{"compound": "K2ZrAs2O6", "space_group": "P-3m1", "method": "DFT (r2SCAN)", "As–O nearest-neighbor distance [Å]": 1.76, "Zr–O nearest-neighbor distance [Å]": 2.09, "K–O nearest-neighbor distance [Å]": 2.86}
{"compound": "strontium-intercalated graphite (SrC₆)", "method": "DFT (r2SCAN)", "minimum C–C interatomic distance [Å]": 1.44, "Sr–C nearest-neighbor distance [Å]": 2.85}